Simulation summary

ordered Hf0.5Zr0.5O2 (Pc), hydrogen interstitial complexed with a gallium-on-hafnium substitution (H_i–Ga_Hf), polar orthorhombic phase, Hf and Zr in alternate (001) planes, charge -1, spin 1/2, about C1 symmetry, nucleus: O with 1 Ga at 1.99 Å, 2 Zr at 2.17 to 2.21 Å and 1 Hf at 2.23 Å, 1.99 Å from the atom with the most spin | r2SCAN on HSE06 geometries (remark: this charge is never the stable one; the sign means little, as η is near 1) | e²qQ/h for ¹⁷O: -1.46 MHz